formula & case & method & remark & result \\
\hline
amorphous-phase InGaZnO$_4$ & Zn atom (bonded to 4 O; 3.86 Å from the defect) at interstitial H (charge +1; as a hydroxyl; nearest metals In at 2.4 Å, In at 2.6 Å, Ga at 2.9 Å, In at 3.0 Å and Ga at 3.1 Å) & LAK on r2SCAN geometries & such values missed their lab check; a learned potential made the glass & ⁶⁷Zn quadrupolar coupling constant C_Q 16.4 MHz \\
osbornite (titanium(III) nitride) & P–vacancy complex (PN–VN), at the energy minimum of the migration path & PBEsol & a rival form or path lies close; not checked against measurements & lowest principal value of the force dipole tensor (positive when it dilates the crystal) 18.5 eV; middle principal value of the elastic dipole tensor P$_{ij}$ (positive = expands the crystal) 20.6 eV; largest principal value of the elastic dipole tensor (positive for lattice expansion) 22.7 eV \\
AlN(10-10) slab with each top Al terminated by a single OH and each top N by a single H & surface O atom (bonded to Al, and to Mo of the adsorbate; level with the adsorbate-free surface's top heavy atom) beside the adsorbed product of the step O-H* + MoO2Cl2 → O-MoO2Cl* + HCl, surface coverage 1.08 nm⁻² & r2SCAN ΔSCF on r2SCAN+rVV10 geometries & its lab check passed, but had no case like this; the surface is metastable, as it has a lower form; the product may have lower forms & O 1s core-level binding energy (CLBE, from the surface's pre-adsorption vacuum level, aligned to one measured peak) 535.89 eV \\
isolated neutral Li–Be atom pair & most stable electronic state found within the spin-unrestricted approach & scalar-relativistic r2SCAN & - & ⟨S²⟩(R = 0.25 Å) 3.75; ⟨S²⟩(R = 0.3 Å) 3.75; ⟨S²⟩(R = 0.35 Å) 3.75; ⟨S²⟩(R = 0.4 Å) 3.75; ⟨S²⟩(R = 0.45 Å) 3.75; ⟨S²⟩(R = 0.5 Å) 3.75 \\
pyridine adsorbed on bare Cu2O(111) & undissociated, 0.81 molecules/nm² & ωB97M-V//r2SCAN+rVV10 & - & adsorption energy (negative if bound) -1.92 eV \\
gas-phase dissociative ionization e⁻ + Ir(NMe2) → Ir⁺ + NMe2 + 2 e⁻ & - & ωB97M-V//ωB97X-D3(BJ) & not checked against measurements; a ground state's spin is unsure & 0 K thermochemical limit for the reaction 11.60 eV \\
amorphous In-Ga oxide (In:Ga = 3:1) & Ga atom (bonded to 4 O at 1.82 to 1.89 Å), defect-free, quenched sample 2 & r2SCAN with semicore states & such values missed their lab check; a learned potential made the glass & ⁷¹Ga QCC (C_Q) 16.5 MHz \\
tetragonal PbTiO$_3$, 180° DW, (100) wall plane, V_O at the wall & biaxially clamped to SrTiO$_3$ along a and b, defect charge state +2, located at (0.5, 0, 0.5) of the paraelectric parent cell, periodic wall area 65 Å² per defect & r2SCAN+rVV10 & not checked against measurements; uncorrected for its images' field, which can attract the wall & energy of attraction between the defect and the domain wall (negative if they repel) 0.235 eV; absolute energy difference between the two domains 0.000 eV \\